MoTcTe2 (Pm) by r²SCAN+rVV10 -> atomic volume 26.5 Å^3/atom